According to r²SCAN+rVV10//rev-vdW-DF2, CH₂ICH(ads) on Ru(0001) (remark: the same calculation in rev-vdW-DF2 missed its lab check; some starts fell apart, so it may be short-lived) has a formation energy (against CH4(g), HI(g) and H2(g)) of 0.71 eV.
At the r²SCAN+rVV10//rev-vdW-DF2 level, the reaction Mo((CH3)3CN)2(CH3NCH2)(N(CH3)2)* → Mo((CH3)3CN)2(N(CH3)2)* + CH3NCH2* on Mo/N-terminated β-Mo2N(001) (remark: the same calculation in rev-vdW-DF2 missed its lab check; the program warned about an electronic state; no saddle, and the path may rise further) shows an energy of the proposed path's top above the adsorbed reactant of 0.19 eV.
According to PBE0-D3(BJ)//ωB97X-D3(BJ), the gas-phase dissociative ionization e⁻ + ZnEt2(AsH3) → ZnEt(AsH3) + C2H5⁺ + 2 e⁻ (remark: not checked against measurements) has a thermochemical threshold energy at 0 K of 10.86 eV.
At the DFT-r2SCAN level, an O atom (bonded to 2 Ga and 2 Zn; to 2 Ga and 1 Zn without the defect; 2.53 Å from the defect) at interstitial H (charge -1; as H on metal; nearest metals Ga at 1.7 Å, In at 2.0 Å, In at 2.4 Å, In at 3.2 Å and Ga at 3.4 Å) in low-density amorphous InGaZnO₄ (4.75 g/cm³) (remark: not checked against measurements; a learned potential made the glass; usually not the lowest form at this charge; without the cell's charged background, about 0.2 eV higher per unit of positive charge; with the core hole its sign may differ) shows an initial-state O 1s binding-energy shift (relative to its element's mean in the defect-free film) of -0.10 eV and an initial-state O 1s binding-energy shift (relative to the same atom without the defect) of -0.27 eV.
According to harmonic transition-state theory on RPBE//rev-vdW-DF2, bond scission in CCHCHC* to give CHCHC* and a carbon adatom on Ir(111) with a pre-existing oxygen adlayer of 3.9 atoms per nm² (slab cell with a surface area of 1.03 nm²) has a log10 of the forward rate constant in s⁻¹ (200 °C) of -5.0, a log10 of the forward rate constant in s⁻¹ (300 °C) of -1.8, a log10 of the forward rate constant in s⁻¹ (400 °C) of 0.5 and a log10 of the backward rate constant in s⁻¹ (300 °C, per site at unit coverages) of 5.9.
At the r²SCAN+rVV10 level, a Cl atom (bonded to Si; one of 4 alike) of gaseous silicon tetrachloride (SiCl4) (gas phase, single molecule) shows a bond length Cl-Si of 2.02 Å.
At the DFT-HSE06 level, the Fᵢ defect in cubic calcium fluoride (ground-state configuration in each charge state) (remark: the supercell may bias an open shell's anisotropy; not checked against measurements) shows a lowest principal value of the elastic dipole (positive if it expands the crystal) (charge 0) of 2.1 eV, a middle principal value of the elastic dipole (positive if it expands the crystal) (charge 0) of 4.8 eV and a highest principal value of the elastic dipole (positive if it expands the crystal) (charge 0) of 4.8 eV.
According to HSE06 on r²SCAN geometries, an O atom (bonded to 1 In, 1 Ga and 2 Zn; 3.85 Å from the defect) at interstitial H (charge -1; as H on metal; nearest metals In at 2.0 Å, In at 2.1 Å, In at 2.3 Å, Zn at 2.8 Å and Ga at 3.4 Å) in amorphous In-Ga-Zn-O (In:Ga:Zn = 5:1:3) (remark: such values missed their lab check; a learned potential made the glass; usually not the lowest form at this charge) has a quadrupole coupling C_Q of ¹⁷O of 2.08 MHz.
According to transition-state theory on rev-vdW-DF2//r²SCAN+rVV10, (cyclopentadienyl)tris(dimethylamido)hafnium adsorbed on a full inhibitor layer of methanesulfonic acid (bound by MeSO3H + NH2* → CH3SO3* + NH3; 3.4 per nm²) on amorphous Si₃N₄, surface groups: 4.3 NH₂/nm² + 4.3 NH/nm² (lateral cell area 1.16 nm², under 10 Pa of gas) (remark: not checked against measurements; one patch of a glass that a learned potential made; the slab has a lower form; with estimated vibrations) has a log10 of the equilibrium fractional coverage by the intact molecule, ignoring reactions (250 °C) of -9.3.
According to rev-vdW-DF2//r²SCAN+rVV10, HfCl4 adsorbed on a full inhibitor layer of thiophene (bound by thiophene → C4H4S*; 2.7 per nm²) on W(110) (clean surface) (in-plane cell area 1.48 nm²) (remark: not checked against measurements) has a molecular adsorption energy (negative if bound) of -0.64 eV.
At the ωB97X-D3(BJ) level, the prereaction complex for gas-phase formation of Sc(NH₂NH)Br₂ and HBr from ScBr₃ and N₂H₄ by protonolysis (spin-zero state) shows a H-Br distance (bond that the reaction forms) of 3.14 Å and a H-Br Mayer bond order (bond that the reaction forms) of 0.00.
At the PBEsol ΔSCF on r²SCAN+rVV10 geometries level, a C atom (bonded to 3 H and In) of intact adsorbed InMe3 on clean AlN(101̄0) surface (adsorbed at an areal density of 1.08/nm²) (remark: its lab check passed, but had no case like this; partly dissociated, with a bond stretched by over 18%; at best metastable, as a reacted form is lower) shows a core-level C 1s binding energy (from the vacuum level of the adsorbate-free surface, calibrated to one measured line) of 289.26 eV.